DFT results

## rhombohedral lead hafnate in R3c, rhombohedral
Meep, on r²SCAN with the gap of HSE06 results
efficiency of one zone of a flat lens at a wavelength of 365 nm: 86 %

## trigonal Nb2Ga2Li2O9 in P-3c1, trigonal
Meep, on r²SCAN with the gap of HSE06 results
efficiency of one zone of a flat lens at a wavelength of 365 nm: 76 %

## ScNbO4 in I41md
Meep, on r²SCAN with the gap of HSE06 results
efficiency of one zone of a flat lens at a wavelength of 365 nm: 83 %

## Ca4Pb3Ti3Ta5O24F3 in P1
Meep, on r²SCAN with the gap of HSE06 results
efficiency of one zone of a flat lens at a wavelength of 365 nm: 78 %

## rhombohedral SnHfO3 in R3m, rhombohedral
Meep, on r²SCAN with the gap of HSE06 results
efficiency of one zone of a flat lens at a wavelength of 365 nm: 86 %